Simulation summary

According to r2SCAN+SOC, n-type conduction in Se3Sn (space group P21/m) (remark: The undoped crystal's own electrons and holes change the coefficient by 10 μV/K or more up to 10²¹ per cm³ at 300 K, up to 10²¹ at 600 K and up to 10²¹ at 900 K, and the second set's often at heavier doping and lower temperature too. Those values, of which some even have their sign reversed, hang on the overlap, and on giving electrons and holes the same relaxation time. r2SCAN can close a real gap. HSE06 gives these bands no gap) has a thermoelectric power at 300 K and a carrier density of 1e+18 cm⁻³ of 13 μV/K, a thermoelectric power at 300 K and a carrier density of 1e+19 cm⁻³ of 13 μV/K, a thermoelectric power at 300 K and a carrier density of 1e+20 cm⁻³ of 10 μV/K and a thermoelectric power at 300 K and a carrier density of 1e+21 cm⁻³ of -36 μV/K.
According to HSE06+SOC, electrons in ZrO2 (space group Pca21) has a thermoelectric power at 300 K and a carrier density of 1e+18 cm⁻³ of -736 μV/K, a thermoelectric power at 300 K and a carrier density of 1e+19 cm⁻³ of -538 μV/K, a thermoelectric power at 300 K and a carrier density of 1e+20 cm⁻³ of -342 μV/K and a thermoelectric power at 300 K and a carrier density of 1e+21 cm⁻³ of -159 μV/K.
According to r2SCAN+SOC, holes in Sr5As4 (space group Cmce) (remark: The undoped crystal's own electrons and holes change the coefficient by 10 μV/K or more up to 10¹⁸ per cm³ at 600 K and up to 10¹⁹ at 900 K, and the second set's often at heavier doping and lower temperature too. Those values hang on the gap, and on giving electrons and holes the same relaxation time. r2SCAN usually makes a gap too narrow. HSE06 gives these bands a gap of 1.03 eV) has a thermoelectric power at 300 K and a carrier density of 1e+18 cm⁻³ of 542 μV/K, a thermoelectric power at 300 K and a carrier density of 1e+19 cm⁻³ of 344 μV/K, a thermoelectric power at 300 K and a carrier density of 1e+20 cm⁻³ of 149 μV/K and a thermoelectric power at 300 K and a carrier density of 1e+21 cm⁻³ of 17 μV/K.
At the HSE06+SOC level, n-type conduction in As4CdGa2Sn (space group I-42m) shows a thermoelectric power at 300 K and a carrier density of 1e+18 cm⁻³ of -124 μV/K and a thermoelectric power at 300 K and a carrier density of 1e+19 cm⁻³ of -39 μV/K.